tetragonal K2VF5 (space group P4/mmm)
functional: r2SCAN+U
net magnetization: 0.00 μB/atom